{"compound": "monoclinic Nb₄V₂Zn₃C₃", "space_group": "C2/c, No. 15", "method": "DFT-r2SCAN", "number of 2p electrons per carbon atom in filled states": 3.2, "centroid of the occupied C 2p PDOS (E_F = 0) [eV]": -4.52}
{"compound": "SrAg2Al2", "space_group": "I4/mmm", "method": "DFT-r2SCAN", "number of 4d electrons per silver atom in filled states": 9.8, "centroid of the occupied Ag 4d PDOS (E_F = 0) [eV]": -5.38, "number of 3p electrons per aluminum atom in filled states": 2.7, "centroid of the occupied Al 3p PDOS (E_F = 0) [eV]": -2.35}
{"compound": "SrHgGeS4", "space_group": "Ama2", "method": "r2SCAN+rVV10", "number of 5d electrons per mercury atom in filled states": 9.9, "barycentre of the filled part of the Hg 5d band referenced to the valence band edge E_v [eV]": -6.24, "number of 4s electrons per germanium atom in filled states": 1.2, "barycentre of the filled part of the Ge 4s band referenced to the valence band edge E_v [eV]": -10.16, "number of 4p electrons per germanium atom in filled states": 2.2, "number of 3p electrons per sulfur atom in filled states": 4.9}
{"compound": "Ba2SrZn6", "space_group": "P6/mmm", "method": "DFT-r2SCAN", "number of 5p electrons per barium atom in filled states": 6.0, "centroid of the occupied Ba 5p PDOS (E_F = 0) [eV]": -13.87, "number of 3d electrons per zinc atom in filled states": 10, "centroid of the occupied Zn 3d PDOS (E_F = 0) [eV]": -7.37}
{"compound": "monoclinic Mg₃In₄Ga", "space_group": "C2/m, No. 12", "method": "DFT-r2SCAN", "number of 4p electrons per gallium atom in filled states": 2.6, "centroid of the occupied Ga 4p PDOS (E_F = 0) [eV]": -3.10}
{"compound": "monoclinic C₇H₅FO₂", "space_group": "P2₁/c, No. 14", "method": "r2SCAN+rVV10", "number of 2p electrons per carbon atom in filled states": 2.7, "barycentre of the filled part of the C 2p band referenced to the valence band edge E_v [eV]": -4.48, "number of 1s electrons per hydrogen atom in filled states": 0.6, "barycentre of the filled part of the H 1s band referenced to the valence band edge E_v [eV]": -5.59, "number of 2p electrons per oxygen atom in filled states": 4.7, "barycentre of the filled part of the O 2p band referenced to the valence band edge E_v [eV]": -3.83}
{"compound": "monoclinic BaInGe₂S₆", "space_group": "C2/c, No. 15", "method": "r2SCAN+rVV10", "number of 5p electrons per barium atom in filled states": 6.0, "centroid of the occupied Ba 5p PDOS (E_F = 0) [eV]": -13.37, "number of 5s electrons per indium atom in filled states": 0.9, "centroid of the occupied In 5s PDOS (E_F = 0) [eV]": -7.61, "number of 5p electrons per indium atom in filled states": 1.5, "number of 4s electrons per germanium atom in filled states": 1.3}
{"compound": "rhombohedral K₃Y₃USe₈", "space_group": "R3̄m, No. 166", "method": "r2SCAN+rVV10", "number of 4p electrons per selenium atom in filled states": 4.8, "barycentre of the filled part of the Se 4p band referenced to the valence band edge E_v [eV]": -2.29}
{"compound": "orthorhombic CaSnGe", "space_group": "Cmcm, No. 63", "method": "DFT-r2SCAN", "number of 4p electrons per germanium atom in filled states": 3.3, "centroid of the occupied Ge 4p PDOS (E_F = 0) [eV]": -2.78}
{"compound": "rhombohedral Hf₃Pt₄", "space_group": "R3̄, No. 148", "method": "DFT-r2SCAN", "number of 5d electrons per hafnium atom in filled states": 2.9, "centroid of the occupied Hf 5d PDOS (E_F = 0) [eV]": -3.36, "number of 5d electrons per platinum atom in filled states": 8.9, "centroid of the occupied Pt 5d PDOS (E_F = 0) [eV]": -4.00}
{"compound": "PdPtCu", "space_group": "I4mm", "method": "DFT-r2SCAN", "number of 4d electrons per palladium atom in filled states": 9.3, "centroid of the occupied Pd 4d PDOS (E_F = 0) [eV]": -2.59, "number of 5d electrons per platinum atom in filled states": 9.1, "centroid of the occupied Pt 5d PDOS (E_F = 0) [eV]": -2.99, "number of 3d electrons per copper atom in filled states": 9.7, "centroid of the occupied Cu 3d PDOS (E_F = 0) [eV]": -2.22}
{"compound": "cubic PdIn₅S₈", "space_group": "F4̄3m, No. 216", "method": "DFT-r2SCAN", "number of 4d electrons per palladium atom in filled states": 9.0, "centroid of the occupied Pd 4d PDOS (E_F = 0) [eV]": -2.16, "number of 5s electrons per indium atom in filled states": 0.9, "centroid of the occupied In 5s PDOS (E_F = 0) [eV]": -6.86, "number of 5p electrons per indium atom in filled states": 1.5, "number of 3p electrons per sulfur atom in filled states": 4.6}